InN (indium nitride), V_N, charge +1
functional: PBEsol
remark: a lower structure may have been missed; this charge state may not be the stable one
distance of the 3 nearest-neighbour In atoms from the vacant lattice site: 2.14 Å
vacancy–In distance (4th nearest In atom): 2.16 Å